Simulation summary

Crystal	System	Method	Result
aqueous [Ga(C2H4NO2)(H2O)4]²⁺	octahedral, singlet, ligand bound by 1 amine N and 1 carboxyl O; ligand, in any protonation state: glycinate	ωB97M-V/SMD//B3LYP-D4 with no outer waters	Wiberg bond order from Ga to the ligand's carboxyl O 0.48; Wiberg bond order from Ga to the ligand's amine N 0.45; lowest Wiberg bond order from Ga to water 0.37; highest Wiberg bond order from Ga to water 0.40
aqueous [Ga(CHO2)(H2O)5]²⁺	octahedral, singlet, ligand bound by 1 carboxyl O; ligand, in any protonation state: formate	ωB97M-V/SMD//B3LYP-D4 with no outer waters	Wiberg bond order from Ga to the ligand's carboxyl O 0.49; lowest Wiberg bond order from Ga to water 0.38; highest Wiberg bond order from Ga to water 0.42